Simulation summary

Calculations on WRu2Zn [Fm-3m, No. 225] with r2SCAN yield a cell parameter a of 6.077 Å.

With HSE06, we obtain for LaCu2InO4 [P-3m1, No. 164] a cell parameter a of 3.596 Å and a unit-cell edge length c of 11.44 Å.